Simulation summary

Calculations on Ti2Rh5Al (No. 55) with r2SCAN yield a mean Ti Bader volume of 8.9 Å^3, a mean Rh Bader volume of 17.6 Å^3 and a mean Al Bader volume of 5.4 Å^3.